Calculated properties

r²SCAN+rVV10 run on SrLa2Te4 [Cmcm] finished: hole mass (along c) = 0.38 m_e, hole mass (along b) = 1.9 m_e, hole mass (along a) = 3.5 m_e